First-principles data

At the hybrid DFT (HSE06) level, K$_{2}$Si$_{4}$O$_{9}$ (potassium tetrasilicate) (P$\bar{1}$, no. 2) shows a theoretical lowest direct bandgap of 6.36 eV. At the r2SCAN+rVV10 level, MgHg3Te4 (P-43m) shows a mean atomic volume of 34.4 Å^3/atom. At the DFT (r2SCAN) level, Ca3MoN4 (Pmn21) shows a bulk modulus B of 88 GPa. According to DFT (r2SCAN), InAlO3 (P63/mmc) has a κ$_{ph}$,a (300 K, r2SCAN BTE) of 30.14 W/(m K), a κ$_{L}$ along b at room temperature (r2SCAN, phonon BTE) of 30.14 W/(m K), a r2SCAN BTE lattice thermal conductivity along c at room temperature of 26.21 W/(m K), a Λ at κ$_{cum}$/κ$_{L}$ = 0.5 (r2SCAN phonon BTE, 300 K) of 103.1 nm, a mean κ$_{lat}$ at room temperature with no phonon–isotope scattering (r2SCAN phonon BTE) of 28.88 W/(m K) and a four-phonon contribution to the total scattering rate of heat-carrying phonons at room temperature (BTE, r2SCAN) of 2.8 %.